First-principles data

crystal	space group	case	functional	result
monoclinic magnesium mercury telluride (MgHg2Te3)	#9	temperature: 300, mass of: Hg, mass: 65.4	Boltzmann equation in r2SCAN+rVV10, with Hg's mass set to 65.4	relative weight of four-phonon processes in the scattering of heat-conducting phonons at room temperature after changing the mass of one atomic species (r2SCAN Boltzmann transport) 38.5 %; phonon MFP at 50% κL accumulation at room temperature from the r2SCAN BTE with the atomic mass of one element modified 15.9 nm; κph,a (300 K, r2SCAN BTE, modified mass for one atomic species) 0.80 W/(m·K); r2SCAN lattice thermal conductivity κ_lat in the b direction at room temperature from the Boltzmann transport equation with one element's mass altered 0.75 W/(m·K); lattice thermal conductivity along the c axis at room temperature (BTE, r2SCAN, one element's mass modified) 0.82 W/(m·K)
monoclinic strontium molybdenum oxide (SrMo5O8)	#14	temperature: 300, mass of: Sr, mass: 300.0	Boltzmann equation in r2SCAN, with Sr's mass set to 300	relative weight of four-phonon processes in the scattering of heat-conducting phonons at room temperature after changing the mass of one atomic species (r2SCAN Boltzmann transport) 3.3 %; phonon MFP at 50% κL accumulation at room temperature from the r2SCAN BTE with the atomic mass of one element modified 53.9 nm